lanthanum aluminum selenide (LaAlSe$_{3}$) in R-3c by HSE06 hybrid DFT → energy of formation -1.51 eV per atom
Pd9Ni2S in P4/mmm by MACE-MPA-0 (machine-learned potential) → energy of formation 0.05 eV per atom
magnesium mercury cadmium telluride (Mg$_{2}$HgCdTe$_{4}$) in P3m1 by MACE-MPA-0 (machine-learned potential) → energy of formation -0.62 eV per atom
BaAgBi intermetallic in P6$_{3}$/mmc by MACE-MPA-0 (machine-learned potential) → energy of formation -0.67 eV per atom